{"compound": "single Ag-for-Ti substitution 4.5 Å deep in the Si-terminated C49-TiSi2(021) slab", "system": "axis setting a < c < b", "method": "RPBE on rescaled rev-vdW-DF2 geometries", "remark": "the same calculation in rev-vdW-DF2 missed its lab check on pure metals; the real surface would probably be partly covered by its own adatoms", "Ag-for-Ti substitution energy vs. solid silver and titanium [eV]": 4.07}